First-principles data

spin-polarised G₀W₀@r2SCAN+U run on spinel cobalt ferrite, start: r²SCAN+U finished: r²SCAN+U-based G₀W₀ offset of the lowest unoccupied d level above the conduction band edge = 0.00 eV